First-principles data

LiPaS3 (C2/m)
functional: r2SCAN+rVV10
Pa 6d orbital occupancy per atom: 2.7
Pa 5f orbital occupancy per atom: 1.7
VBM-referenced center of mass of the occupied Pa 5f partial DOS: -0.97 eV
S 3p orbital occupancy per atom: 4.5
VBM-referenced center of mass of the occupied S 3p partial DOS: -1.50 eV

K₂AsH (#63)
functional: r2SCAN+rVV10
H 1s orbital occupancy per atom: 1.0
VBM-referenced center of mass of the occupied H 1s partial DOS: -5.90 eV

Na2AgCaBr5 (Cmc21)
functional: r2SCAN+rVV10
Ag 4d orbital occupancy per atom: 9.9
VBM-referenced center of mass of the occupied Ag 4d partial DOS: -1.94 eV
Br 4p orbital occupancy per atom: 5.7
VBM-referenced center of mass of the occupied Br 4p partial DOS: -1.94 eV

Ba₂ScGaSe₅ (#36)
functional: r2SCAN+rVV10
Se 4p orbital occupancy per atom: 5.0
VBM-referenced center of mass of the occupied Se 4p partial DOS: -1.73 eV